Calculations on a Ga atom (bonded to 4 O; 3.65 Å from the defect) at an O vacancy (charge 0; the missing O was bonded to 2 In and 1 Zn; nearest metals In at 1.7 Å, In at 2.0 Å, Zn at 2.6 Å, Ga at 3.4 Å and Ga at 3.7 Å) in amorphous-phase InGaZnO$_{4}$ with HSE06 on r2SCAN geometries (remark: such values missed their lab check; a learned potential made the glass) yield a NQCC C_Q for Ga-71 of 21.6 MHz.